- O vacancy with added 2 H near the interface of SiO2 on Si0.5Ge0.5(001) strained to Si, 0.3 Å from interface 1 on the Si₀.₅Ge₀.₅ side: HISS (remark: one site in one model; not checked against measurements) E_bind(2 H) referenced to free atoms, positive for binding, q = 0 for both initial and final states 5.19 eV, energy gained on binding 2 isolated hydrogen atoms, Fermi level at the VBM of Si₀.₅Ge₀.₅ 5.19 eV, energy gained on binding 2 isolated hydrogen atoms, Fermi level at mid-gap of Si₀.₅Ge₀.₅ 5.19 eV, E_bind (positive = bound) referenced to 2 H atoms in vacuum, EF = EC of Si₀.₅Ge₀.₅ 5.19 eV
- missing oxygen atom with 2 added hydrogen atoms near the monolayer-WS₂/amorphous-HfO₂ interface, depth in a-HfO₂ = 1.1 Å, relative to interface 1: HSE06+D3(BJ) (remark: one site in one model; not checked against measurements) E_bind(2 H) referenced to free atoms, positive for binding, q = +1 for both initial and final states 4.39 eV
- near-interfacial V_O defect containing 2 added H atoms, a-Al₂O₃ on a-SiO₂, depth in a-Al₂O₃ = 5.2 Å, relative to interface 1: HISS (remark: one site in one model; includes a wider rearrangement of the stack; the passivant doesn't stay bonded at the defect; not checked against measurements) E_bind(2 H) referenced to free atoms, positive for binding, q = +1 for both initial and final states 3.94 eV
- V_O+2H near the interface of a-SiO₂ on a-InGaZnO₄ (model 2), depth in a-InGaZnO₄ = 3.2 Å, relative to interface 1: HISS (remark: one site in one model; the defect moves or rebonds away from this site; a lower state of another sort isn't counted; an unsure charge correction; a lower structure may be missing; the passivant doesn't stay bonded at the defect; not checked against measurements) E_bind(2 H) referenced to free atoms, positive for binding, at EF = EV of a-InGaZnO₄ 11.52 eV, binding energy of 2 H relative to free atoms (positive = bound), with the Fermi level at midgap of amorphous InGaZnO₄ 7.97 eV
- an N vacancy with added 2 H near the interface of Si3N4 on the polar faces of GaN, 6.0 Å into the GaN from interface 2, the N face, (000-1), of GaN against Si3N4: r2SCAN (remark: one site in one model; its depth differs with its charge; not checked against measurements) energy gained on binding 2 isolated hydrogen atoms, Fermi level at the VBM of GaN 6.71 eV, energy gained on binding 2 isolated hydrogen atoms, Fermi level at mid-gap of GaN 4.34 eV
- complex of one nitrogen vacancy and 2 hydrogen atoms near the interface of Al₂O₃ on GaN(0001), distance from interface 2 6.2 Å, within GaN, (0001̄) N-face in contact with Al₂O₃: r2SCAN (remark: one site in one model; the passivant doesn't stay bonded at the defect; not checked against measurements) E_bind(2 H) referenced to free atoms, positive for binding, q = +3 for both initial and final states 5.20 eV, energy gained on binding 2 isolated hydrogen atoms, Fermi level at the VBM of GaN 4.89 eV
- an O vacancy with added 2 H near the interface of monoclinic HfO2(001) on amorphous SiO2, 1.5 Å into the monoclinic HfO2 from interface 1: HISS (remark: one site in one model; a lower state of another sort isn't counted; not checked against measurements) E_bind(2 H) referenced to free atoms, positive for binding, q = +2 for both initial and final states 6.33 eV, binding energy (positive if bound) relative to 2 free H atoms (Fermi level at mid-gap of monoclinic HfO2) 6.33 eV
- O vacancy with added 2 H near the interface of SiO2 on the polar faces of 4H-SiC, depth 0.7 Å in a-SiO₂ from interface 2, on C-face 4H-SiC (0001̄): HSE06 (remark: one site in one model; not checked against measurements) E_bind(2 H) referenced to free atoms, positive for binding, q = 0 for both initial and final states 6.47 eV, binding energy (positive if bound) relative to 2 free H atoms (Fermi level at the VBM of 4H-SiC) 6.47 eV, binding energy (positive if bound) relative to 2 free H atoms (Fermi level at mid-gap of 4H-SiC) 6.47 eV, binding energy (positive if bound) relative to 2 free H atoms (Fermi level at the CBM of 4H-SiC) 6.47 eV
- O vacancy decorated with 2 H atoms in the interfacial region of Al₂O₃ on Ge(001), interface 1 (upper Ge(001) against Al₂O₃) + 0.4 Å into a-Al₂O₃: HISS (remark: one site in one model; the passivant doesn't stay bonded at the defect; not checked against measurements) E_bind(2 H) referenced to free atoms, positive for binding, q = 0 for both initial and final states 5.74 eV, energy released on binding 2 free H atoms, EF at mid-gap of Ge 5.74 eV, binding energy of 2 H atoms with respect to free atoms, positive for bound, Fermi level at the Ge conduction-band edge 5.74 eV
- near-interfacial V_O defect containing 2 added H atoms, a-La₂O₃ on a-SiO₂, depth in a-SiO₂ = 1.6 Å, relative to interface 1: HSE06 (remark: one site in one model; the defect moves or rebonds away from this site; the passivant doesn't stay bonded at the defect; its depth differs with its charge; not checked against measurements) E_bind(2 H) referenced to free atoms, positive for binding, q = +2 for both initial and final states 4.77 eV